formula  symmetry  functional  result
Ga₄HgLa₂Pd₂Zn  C222, orthorhombic  r2SCAN  volume 20.3 Å3/atom
AsB₅N₂PSb  Cm, monoclinic  HISS  density of electronic states g(E) within roughly 0.4 eV on either side of the Fermi level 0.021 states/eV per atom